Simulation summary

Q: What does DD-RSH-CAM give for an oxygen vacancy defect in Sr(NO3)2 (Pa-3)?
A: The transition level above valence band (+1/0) is 3.38 eV, the transition level below conduction band (+1/0) is 5.88 eV, the transition level above valence band (0/-1) is 8.51 eV and the transition level below conduction band (0/-1) is 0.75 eV.

Q: What does r2SCAN with HSE06 band edges give for a lanthanum vacancy defect in KNaLaNbO5 (P4/nmm)?
A: The zero phonon line (electron capture at charge -2) is 3.04 eV, the relaxation energy (electron capture at charge -2) is 1.72 eV, the mean phonon energy (electron capture at charge -2) is 51 meV, the lower bound on the Huang Rhys factor (electron capture at charge -2) is 33.9, the classical barrier to nonradiative capture (electron capture at charge -2) is 0.25 eV and the emission peak if radiative (electron capture at charge -2) is 1.32 eV.

Q: What does r²SCAN give for the Ag2SiS3(100) surface (Cmc21) (AgS-terminated, with SiS beneath, from the bulk band edges)?
A: The electron affinity is 4.1 eV.

Task: estimate the HSE06 result for hafnium-site magnesium paired with hafnium-site calcium in m-HfO2 (remark: the host may rearrange around Ca_Hf–Mg_Hf(0); the host may rearrange around Ca_Hf(0)).
Answer: binding energy (positive if they attract) (Ca_Hf(0) + Mg_Hf(0) → Ca_Hf–Mg_Hf(0)) 1.07 eV

Task: estimate the r2SCAN with HSE06 band edges result for an oxygen interstitial in Mg6GeO8 (Fm-3m).
Answer: zero phonon line (hole capture at charge -1) 4.51 eV, relaxation energy (hole capture at charge -1) 2.42 eV, mean phonon energy (hole capture at charge -1) 55 meV, lower bound on the Huang Rhys factor (hole capture at charge -1) 43.8, classical barrier to nonradiative capture (hole capture at charge -1) 0.45 eV and emission peak if radiative (hole capture at charge -1) 2.09 eV

Q: What does r2SCAN with HSE06 band edges give for an indium vacancy defect in indium gallium nitride (InGa3N4) (Cm) (in equilibrium with the competing phases the host would decompose into) (remark: further charges may be stable)?
A: The formation energy with Fermi level at valence band top (charge +3) is 3.14 eV, the formation energy with Fermi level at valence band top (charge +2) is 4.04 eV, the formation energy with Fermi level at valence band top (charge +1) is 4.86 eV, the formation energy with Fermi level at valence band top (charge 0) is 5.80 eV, the formation energy with Fermi level at valence band top (charge -1) is 7.15 eV and the formation energy with Fermi level at valence band top (charge -2) is 8.95 eV.

Task: estimate the r2SCAN+rVV10 result for the (100) face of Th-Bi compound ThBi2 (P4/nmm) (ThBi2-terminated, with ThBi2 beneath).
Answer: work function 4.3 eV

Task: estimate the HSE06 result for Ga on Zr's site next to a vacancy of O in monoclinic ZrO2 (P21/c) (remark: shallow levels aren't counted).
Answer: highest stable charge 2 e and lowest stable charge -3 e

Task: estimate the r2SCAN+rVV10 result for the Ba-Rh-Pd compound Ba12RhPd5 (C2/m).
Answer: energy of formation -0.4 eV per atom

Task: estimate the r2SCAN+rVV10 with HSE06 band edges result for selenium-site phosphorus in Si2Se (Cmcm).
Answer: transition level above valence band (0/-1) 0.24 eV and transition level below conduction band (0/-1) 0.26 eV

Task: estimate the r2SCAN+rVV10 result for the (100) surface of monoclinic TaS3 (P21/m) (ending in S over S, Ta, S, S, S, S and Ta).
Answer: work function 4.5 eV

Task: estimate the r2SCAN+U result for a configurationally random alloy of ZnVRhO4 (I41/amd).
Answer: volume 11 Å³ per atom